Computed values

compound, symmetry, case, functional, result
MgCd2S3, P-3m1, +3% biaxial strain in the (0001) plane, r2SCAN, cell volume per atom 20 A^3/atom
GaInCu2S4, I-4, +0.75% uniaxial deformation along [110], PET-OMAD-S (machine-learned potential), strain energy Es 0.245 meV/atom; σ_uniaxial (tensile > 0) 0.553 GPa